DFT-r2SCAN gives an O atom (bonded to 2 In and 2 Ga; 3.76 Å from the defect) at interstitial H (charge +1; as a hydroxyl; nearest metals Ga at 2.4 Å, Ga at 2.6 Å, In at 2.7 Å, In at 2.8 Å and In at 2.8 Å) in glassy InGaZnO$_{4}$ (remark: such values missed their lab check; a learned potential made the glass) a ¹⁷O quadrupolar coupling constant C_Q of -2.53 MHz and an EFG tensor asymmetry of 0.47.